Simulation summary

rhombohedral RuRh (11$\bar{2}$0) in R$\bar{3}$m, rhombohedral, 4.0 Å film by MACE-MPA-0 (machine-learned potential) => surface formation energy 2.6 J/m²
tetragonal Zr$_{4}$CP$_{4}$ (100) in I4/mmm, tetragonal, 9.2 Å film by DFT-PBEsol => surface formation energy 0.9 J/m²
2H-copper aluminum oxide (11$\bar{2}$0), 4.3 Å film by MACE-MPA-0 (machine-learned potential) => surface formation energy 1.4 J/m²
trigonal ordered In$_{0.5}$Ga$_{0.5}$P (11$\bar{2}$0) in P3m1, trigonal, 8.0 Å film by PET-MAD-S 1.6+D3(BJ) (machine-learned potential) => surface formation energy 0.8 J/m²
rock-salt TiN in Fm-3m, (110) surface, 7.5 Å film by DFT-PBEsol (remark: doubtful: it includes the strain energy of another functional's geometry) => surface formation energy 3.1 J/m²
HfCoNiSi2 in I-4m2, (100) surface, 7.4 Å film by PET-OMat-S (machine-learned potential) => surface formation energy 2.2 J/m²
orthorhombic ordered PtGe$_{0.5}$Si$_{0.5}$ (100) in Pmn2$_{1}$, orthorhombic, 7.2 Å film by DFT-PBE (remark: doubtful: it includes the strain energy of another functional's geometry) => surface formation energy 1.2 J/m²
YGaPb in P-62m, (10-10) surface, 6.6 Å film by DFT-PBEsol => surface formation energy 0.9 J/m²
orthorhombic PtNiAl$_{2}$ (100) in Pmn2$_{1}$, orthorhombic, 6.2 Å film by DFT-PBE => surface formation energy 1.6 J/m²
orthorhombic ordered Mg$_{0.6}$Zn$_{0.4}$O (010) in Immm, orthorhombic, 4.3 Å film by PBEsol+U (remark: doubtful: it includes the strain energy of another functional's geometry) => surface formation energy 1.1 J/m²
scheelite-type hafnium silicate (001) in I4$_{1}$/a, tetragonal, 7.9 Å film by RPBE (remark: doubtful: it includes the strain energy of another functional's geometry) => surface formation energy 0.8 J/m²
CoCuAl in F-43m, (110) surface, 9.7 Å film by optB86b-vdW (remark: doubtful: it includes the strain energy of another functional's geometry) => surface formation energy 1.5 J/m²